{"formula": "gaseous Mg(SiMe3)2", "case": "name: bis(trimethylsilyl)magnesium", "xc": "binary-encounter-Bethe (BEB) theory on G0W0 levels//ωB97X-D3(BJ)", "remark": "not checked against measurements", "electron energy at which the ionization cross section peaks [eV]": 62}
{"formula": "gaseous Si(OMe)2(OEt)", "case": "name: ethoxodimethoxosilicon", "xc": "binary-encounter-Bethe (BEB) theory on G0W0 levels//ωB97X-D3(BJ)", "remark": "not checked against measurements", "electron energy at which the ionization cross section peaks [eV]": 80}
{"formula": "gaseous SbMe2Ph", "case": "name: dimethyl(phenyl)antimony", "xc": "binary-encounter-Bethe (BEB) theory on Hartree-Fock orbitals with an ωB97M-V threshold", "remark": "not checked against measurements", "electron energy at which the ionization cross section peaks [eV]": 68}
{"formula": "gaseous GaCl3(CO)", "case": "name: carbonyltrichlorogallium", "xc": "binary-encounter-Bethe (BEB) theory on G0W0 levels//ωB97X-D3(BJ)", "remark": "not checked against measurements", "electron energy at which the ionization cross section peaks [eV]": 76}
{"formula": "gaseous AlI2", "case": "name: aluminium diiodide", "xc": "binary-encounter-Bethe (BEB) theory on G0W0 levels//ωB97X-D3(BJ)", "remark": "not checked against measurements", "electron energy at which the ionization cross section peaks [eV]": 50}
{"formula": "gaseous NF2", "case": "name: nitrogen difluoride", "xc": "binary-encounter-Bethe (BEB) theory on G0W0 levels//ωB97X-D3(BJ)", "remark": "not checked against measurements", "electron energy at which the ionization cross section peaks [eV]": 116}
{"formula": "gaseous PCl2(NCO)", "case": "name: dichloro(isocyanato)phosphine", "xc": "binary-encounter-Bethe (BEB) theory on G0W0 levels//ωB97X-D3(BJ)", "remark": "not checked against measurements", "electron energy at which the ionization cross section peaks [eV]": 76}
{"formula": "gaseous InMe(OAc)", "case": "name: (acetato)(methyl)indium", "xc": "binary-encounter-Bethe (BEB) theory on G0W0 levels//ωB97X-D3(BJ)", "remark": "not checked against measurements", "electron energy at which the ionization cross section peaks [eV]": 82}
{"formula": "gaseous SiCl(OMe)3", "case": "name: chlorotrimethoxysilane", "xc": "binary-encounter-Bethe (BEB) theory on G0W0 levels//ωB97X-D3(BJ)", "remark": "not checked against measurements", "electron energy at which the ionization cross section peaks [eV]": 80}
{"formula": "gaseous PHEt", "case": "name: ethylhydridophosphorus", "xc": "binary-encounter-Bethe (BEB) theory on G0W0 levels//ωB97X-D3(BJ)", "remark": "not checked against measurements", "electron energy at which the ionization cross section peaks [eV]": 65}
{"formula": "gaseous SbCl3(OMe2)", "case": "name: trichloro(dimethyl ether)antimony", "xc": "binary-encounter-Bethe (BEB) theory on Hartree-Fock orbitals with an ωB97M-V threshold", "remark": "not checked against measurements", "electron energy at which the ionization cross section peaks [eV]": 72}
{"formula": "gaseous B(SH)2", "case": "name: bis(sulfanyl)boron", "xc": "binary-encounter-Bethe (BEB) theory on G0W0 levels//ωB97X-D3(BJ)", "remark": "not checked against measurements", "electron energy at which the ionization cross section peaks [eV]": 61}